DFT results

formula, symmetry, method, theoretical VBM–CBM gap [eV]
Hg2Mo3I8, P-1, hybrid DFT (HSE06), 2.3
Pb5Hf4ZrO15, R3m, hybrid DFT (HSE06), 4.1
RbKCuTaSe4, F222, hybrid DFT (HSE06), 2.9
CsTi9In2Bi5, Amm2, r²SCAN+rVV10, 0.0
Ti4Au5C3, Pmmn, DFT (r2SCAN), 0.0
Pb4La2O11, P2_1/c, DFT (r2SCAN), 0.6
Sr4MgTe5, R-3m, DD-RSH-CAM with spin-orbit coupling, 2.5
Ag5CdBeAl5Te12, C2, HSEsol, 1.9
Sr2Cu2ZnO2Te2, I4/mmm, DFT (r2SCAN), 0.8
Mg8InTe6Se3, P1, HSEsol, 0.9
LuScAl, P4mm, DFT (r2SCAN), 0.0
Cu6CdAl8ThO24, Pm-3, DFT (r2SCAN), 1.3